Calculations on the aqueous conversion of [Hf(C2H3O2)(OH)3(H2O)2] (distorted octahedral, singlet, ligand bound by 1 carboxyl O) to [Hf(C2H3O2)(OH)3(H2O)] (octahedral, singlet, ligand bound by 2 carboxyl O) (balanced by liquid water; ligand, in any protonation state: acetate) with PBE0-D3(BJ)/SMD//B3LYP-D4 with no outer waters (remark: not checked against measurements) yield a standard ΔG at 25 °C of 4.0 kJ mol⁻¹.
With HSE, we obtain for silicon-site arsenic paired with carbon-site oxygen in 4H-SiC (space group #186) (4H polytype, charge +2, spin 1/2, on the hexagonal site of C and the quasi-cubic site of Si, about Cs symmetry, nucleus: O with 3 Si at 1.84 to 1.85 Å, part of the defect, 2.56 Å from the atom with the most spin) a l = 1 component of the spin population in the atom's PAW sphere of 0.067 electrons.
Calculations on the third transition state in the aqueous cleavage of the Ge-H bond of Ge(SiH3)(OH)2-H (a cluster model of SiGe) by F⁻ (3 further explicit waters, etchant at 1 mol/L, associative path; at this point: H transfer) with ωB97M-V/SMD//B3LYP-D4 yield an intrinsic atomic orbital partial charge on the central germanium atom of 1.32 e and a leaving-hydrogen IAO charge of -0.46 e.
With RPBE ΔSCF on r2SCAN+rVV10 geometries, we obtain for a Si atom (bonded to 2 Cl, and to 2 Ni of the surface) of intact adsorbed SiH2Cl2 on bare NiAl (110) substrate (coverage 1.08 per nm²) (remark: not checked against measurements; partly dissociated, with a bond stretched by over 18%) a Si 2p3/2 core-electron binding energy shift (ΔCEBE) from Si attached to 2 H and 2 Cl in an isolated SiH2Cl2 molecule after adding the work function of the surface without adsorbate of -2.67 eV.
Calculations on the reaction WCl5 → WCl4* + Cl* on a-SiO2 slab with 4.1 surface OH per nm² (1.45 nm² cell, gas at 10 Pa) with transition-state theory on HSE06-D3(BJ)//r2SCAN+rVV10 (remark: r2SCAN+rVV10 missed its lab check on sticking probabilities; one patch of a glass that a learned potential made; the slab has a lower form; with estimated vibrations) yield a log10 k_fwd (k_fwd in s⁻¹, adsorbed reactant) at 250 °C of -15.5.
Calculations on ScRhGe (space group Pnma) (r2SCAN structure, axes b < a < c) with r2SCAN + Boltzmann transport with a constant relaxation time (remark: this method missed its lab check on Hall coefficients for a constant mean free path; the mean Hall coefficient's sign depends on the scattering that is assumed) yield a weak-field ordinary Hall coefficient at 295 K with the magnetic field along the a axis of 4.48 ×10⁻¹⁰ m³/C, an ordinary Hall effect (OHE) coefficient in a weak b-axis magnetic field at 295 K (negative for electrons) of 2.70 ×10⁻¹⁰ m³/C, an ordinary weak-field Hall coefficient at 295 K with the field along the c axis (negative for electron-like carriers) of -3.63 ×10⁻¹⁰ m³/C and a directionally averaged low-field Hall coefficient R0 at T = 295 K of 1.19 ×10⁻¹⁰ m³/C.
Calculations on an O atom (bonded to 2 In and 2 Zn; 3.27 Å from the defect) at an O vacancy (charge +2; the missing O was bonded to 2 In, 1 Ga and 1 Zn; nearest metals Zn at 2.1 Å, In at 2.5 Å, In at 2.5 Å, Ga at 2.7 Å and In at 3.5 Å) in a-In–Ga–Zn–O with cation ratio In:Ga:Zn = 3:1:1 with LAK on r2SCAN geometries (remark: such values missed their lab check; a learned potential made the glass; includes a lasting rearrangement of the glass) yield a nuclear quadrupole coupling constant C_Q of ¹⁷O of 1.20 MHz.
Calculations on Zr9Ni11 (space group #87) (r2SCAN structure) with r2SCAN + spin-orbit coupling + Boltzmann transport with a constant relaxation time (remark: the same calculation in r2SCAN missed its lab check on Hall coefficients for a constant mean free path) yield a weak-field ordinary Hall coefficient at 295 K with the magnetic field along the a axis of 2.53 ×10⁻¹⁰ m³/C, an ordinary weak-field Hall coefficient at 295 K with the field along the c axis (negative for electron-like carriers) of 8.11 ×10⁻¹⁰ m³/C and a directionally averaged low-field Hall coefficient R0 at T = 295 K of 4.39 ×10⁻¹⁰ m³/C.
With r2SCAN+rVV10, we obtain for the reaction AsH3(g) + H* → AsH2* + H2(g) (exchange with a surface group; the two bonds swap partners) at a surface Ge atom next to Si on Si(001) surface with a 2×1 surface unit cell and H termination (2.36 nm² cell) an As-Ge bond length of the newly formed bond in the product of 2.44 Å.
Calculations on an O atom (in C4O4W; bonded to C; one of 2 alike) of reacted W(CO)6 (split into C4O4W (on Al and Ru) and 2 × CO (on Ru)) on bare RuAl(110) (coverage 1.00 per nm²) with r2SCAN+rVV10 (remark: other products may be lower) yield an O-C bond distance of 1.14 Å and a height above the topmost non-hydrogen atom of the adsorbate-free surface of 5.1 Å.
Calculations on the product complex of the gas-phase ligand exchange NbCl5 + AlH(CH3)2 → NbHCl4 + Al(CH3)2Cl (singlet) with PBE0-D3(BJ)//ωB97X-D3(BJ) (remark: not checked against measurements) yield a ΔH(298 K) relative to separated reactants of -139.9 kJ mol⁻¹.
With transition-state theory on ωB97M(2)//PBE0-D3(BJ), we obtain for the gas-phase reaction SiH2Cl2 + NH3 → SiHCl2(NH2) + H2 (remark: not checked against measurements; the barrier from the reactants' complex may be much higher) a log10 k_eff (s⁻¹) per molecule at 100 Pa co-reactant pressure and 200 °C of -14.2, a log10 k_eff (s⁻¹) per molecule at 100 Pa co-reactant pressure and 300 °C of -11.2 and a log10 k_eff (s⁻¹) per molecule at 100 Pa co-reactant pressure and 400 °C of -9.1.
With rev-vdW-DF2, we obtain for the Zr_Al defect 4.9 Å beneath the Al/Sc-terminated (111) surface of Al3Sc (remark: this method missed its lab check on pure metals) a Zr_Al defect formation energy with chemical potentials from solid Zr and solid Al of 1.09 eV.
With r2SCAN-D4//PBE0-D3(BJ), we obtain for the gas-phase reaction SiH2Br2 + H2O → SiHBr2(OH) + H2 (remark: not checked against measurements; the barrier from the reactants' complex may be much higher) a HTS − ΣH(separated reactants) at 298 K, one step of 118.2 kJ mol⁻¹.
Calculations on wurtzite GaN with Sc on 25% of the cation sites ((0001) film at 0% biaxial strain, one quasi-random Ga36Sc12N48 cell, uniform polarization reversal through the layered hexagonal structure) with r²SCAN yield a spontaneous polarization Ps (half the switched charge along c) of 121.1 μC/cm².
With r²SCAN, we obtain for an In atom (bonded to 5 O; 3.93 Å from the defect) at an O vacancy (charge 0; the missing O was bonded to 1 Ga and 2 Zn; nearest metals Zn at 1.6 Å, Ga at 1.6 Å, Zn at 2.2 Å, Zn at 2.6 Å and Ga at 3.3 Å) in a-In–Ga–Zn–O with cation ratio In:Ga:Zn = 1:3:6 (remark: such values missed their lab check, which had only other elements; a learned potential made the glass) a C_Q (e²qQ/h) of ¹¹⁵In of 149 MHz and a η (EFG) of 0.52.
With HSE06-D3(BJ)//r2SCAN+rVV10, we obtain for the reaction ZrCl* + F* + HCl(g) → ZrCl2* + HF(g) at a top Zr atom (originally bonded to 6 F) on β-ZrF4(100) surface (1.54 nm² cell) (remark: not checked against measurements) a reaction energy ΔE for taking up the ligand of 0.25 eV.
With PBE0-D3(BJ)//ωB97X-D3(BJ), we obtain for the gas-phase dissociative electron attachment e⁻ + RhCp(PH3) → Rh(PH3) + Cp⁻ (remark: not checked against measurements; a ground state's spin is unsure) a thermochemical onset at 0 K of 1.15 eV.
Calculations on substitutional Sc on the Si site at the I3 (T2) (0001) stacking fault in Si (space group #194) (charge -1, relative to its site in the bulk) with r2SCAN (VASP) (remark: not checked against measurements; a lower structure may be missing) yield a site energy at 1.2 Å from the fault center (hexagonal stacking) of 0.125 eV, a segregation energy in a cubic-stacked layer 2.0 Å from the fault centre of 0.043 eV, a segregation energy in a cubic-stacked layer 4.3 Å from the fault centre of 0.050 eV, a site energy at 5.1 Å from the fault center (hexagonal stacking) of 0.135 eV and a site energy at 13.8 Å from the fault center (hexagonal stacking) of 0.002 eV.
Calculations on the reaction VH(g) + e⁻ → V⁺(g) + H⁻(g) + e⁻ with CCSD(T)//ωB97X-D3(BJ) (remark: not checked against measurements) yield a thermochemical onset at 0 K of 8.49 eV.
With r2SCAN + a Boltzmann size-effect model, we obtain for Pt2Mo-type VNi2 (space group Immm) ((111) top surface, current along [1-10], single crystal with fully diffuse surfaces) (remark: not checked against measurements; its bulk resistivity comes from a calculation that missed its lab check) a line resistivity at 295 K (5 nm CD, aspect ratio 1) of 23.2 uOhm cm, a line resistivity at 295 K (10 nm CD, aspect ratio 1) of 17.6 uOhm cm and a line resistivity at 295 K (20 nm CD, aspect ratio 1) of 14.8 uOhm cm.
With ωB97X-D3(BJ), we obtain for gaseous Y(EtCp)2⁻ (singlet, anion of: bis(ethylcyclopentadienyl)yttrium) a min. Y-C distance (centre to ligand) of 2.643 Å, a maximum Y–C distance (central atom to ligand) of 2.682 Å and a EtCp-Y-EtCp angle of 133 degrees.
Calculations on interstitial H in amorphous In-Ga-Zn oxide (In:Ga:Zn = 4:2:3) (charge -1, with H bonded to Zn at 1.61 Å, Zn at 2.01 Å, and 2.33 Å from the nearest O) with r²SCAN (remark: a learned potential made the glass; this method's wavenumbers just missed their lab check) yield a highest harmonic wavenumber of H of 1545 1/cm and a Bader atomic charge of H of -0.41 e.
With PBE0-D3(BJ)//ωB97X-D3(BJ), we obtain for the reaction ScCl3(OH2)(g) + e⁻ → ScCl2(OH2)⁻(g) + Cl(g) (remark: not checked against measurements) a thermochemical onset at 0 K of 4.22 eV.
With transition-state theory on r2SCAN+rVV10, we obtain for the reaction Hf(NMe2)4 → C8H23HfN4* + H* (by C-H scission; Hf(NMe2)4 = tetrakis(dimethylamido)hafnium) at a full inhibitor layer of 2,2,6,6-tetramethyl-3,5-heptanedione (enol) (bound by Hthd → C11H19O2* + ½ H2; 1.9 per nm²) on Ru (0001), bare (1.57 nm² cell, gas at 10 Pa) (remark: not checked against measurements; a product has no bond to the surface, and might desorb; assumes that the H is carried off; with estimated vibrations) a lg(r_net / s⁻¹) per site, competing pathways excluded, T = 150 °C of -13.4, a lg(r_net / s⁻¹) per site, competing pathways excluded, T = 250 °C of -12.1 and a lg(r_net / s⁻¹) per site, competing pathways excluded, T = 350 °C of -11.2.
With r²SCAN, we obtain for antipolar orthorhombic Hf0.5Zr0.5O2 (space group Pbca) with substitutional vanadium at 12.5% of cation sites and charge-compensating vacancies at 3.12% of cation sites (stress-free, one quasi-random Zr14Hf13V4O64 cell) (remark: not checked against measurements) a shortest pseudocubic lattice parameter of 4.977 Å, an intermediate edge length of the pseudocubic cell of 5.075 Å and a long-axis lattice parameter of the pseudocubic cell of 5.229 Å.
Calculations on C on B's site next to a vacancy of B in BN (space group F-43m) (in its lowest form at each charge) with DD-r2SCAN (remark: not checked against measurements) yield a V_rel (q = -1, EF = VBM) of 0.4 Å³, a relaxation volume in charge state -1 with the Fermi level at the conduction band minimum of -0.2 Å³, a lowest (most negative or least positive) strain derivative of the formation energy among defect orientations, (001) biaxial tension, charge state -1, Fermi level at the valence band maximum of -59 meV/%, a largest (most positive) strain derivative of the formation energy among defect orientations, (001) biaxial tension, charge state -1, Fermi level at the valence band maximum of 6 meV/%, a rate of change of the formation energy with uniaxial-stress tensile strain along [110], q = -1, Fermi energy at the valence band edge, lowest value over orientations of -40 meV/% and a strain coefficient of the formation energy (tension positive) for uniaxial loading along [110] with free lateral relaxation, most positive over orientations, charge -1, Fermi level at EV of 36 meV/%.
Calculations on AbA BcB-stacked Janus bilayer WSSe (Se-W-S/S-W-Se) (sites lettered from the bottom, anions in capitals, doped by two symmetric gates, carriers at 300 K, atoms held fixed) with rev-vdW-DF2 (remark: not checked against measurements) yield a fraction of carriers in layer 1 from the bottom at an electron density of 0.3×10¹³ cm⁻² of 0.63, a fraction of carriers in layer 2 from the bottom at an electron density of 0.3×10¹³ cm⁻² of 0.37, a fraction of carriers in layer 1 from the bottom at an electron density of 1×10¹³ cm⁻² of 0.61, a fraction of carriers in layer 2 from the bottom at an electron density of 1×10¹³ cm⁻² of 0.39, a fraction of carriers in layer 1 from the bottom at an electron density of 3×10¹³ cm⁻² of 0.58 and a fraction of carriers in layer 2 from the bottom at an electron density of 3×10¹³ cm⁻² of 0.42.
With GGA-PBEsol, we obtain for the band of the bend of OH bonded to two Al (the highest in wavenumber of 3 such; one mode per cell) at the reacting site after the step O-H* + Hf(OMe)4 → O-Hf(OMe)3* + MeOH on hydroxylated alpha-Al2O3 (0001) carrying 15.3 × 10¹⁴ bridging OH/cm² (1.4 nm² cell) (remark: not checked against measurements; the product may have lower forms) an out-of-plane IR intensity per cell of 4.3 km/mol.
With rev-vdW-DF2//r2SCAN+rVV10, we obtain for the reaction MoO2Cl2 → MoO2Cl* + Cl* at a full inhibitor layer of butylphosphonic acid (bound by BuPO3H2 → PC4H10O3* + ½ H2; 5.9 per nm²) on Mo (110), bare (1.54 nm² cell) (remark: not checked against measurements; from a constrained structure, not a true saddle; its electronic state is in doubt; the inhibitors move aside, over an unknown barrier) an apparent activation energy relative to the separated reactants of 5.23 eV.
Calculations on an isolated neutral Nb–La atom pair (lowest electronic state found, head-on collision, by centre-of-mass energy) with scalar-relativistic Hartree-Fock (remark: not checked against measurements) yield a minimum internuclear distance at a collision energy of 3000 eV of 0.511 Å.
Calculations on ZrO2 with the monoclinic P21/c structure and dual cation substitution by Lu (12.5%) and Nb (12.5%) (stress-free, one quasi-random Zr24Lu4Nb4O64 cell) with LDA yield a mean static dielectric constant at fixed strain of 20.6, a lowest principal static dielectric constant at constant strain of 16.4, a second-largest principal static permittivity at constant strain of 21.6 and a largest principal static dielectric constant at fixed strain of 23.7.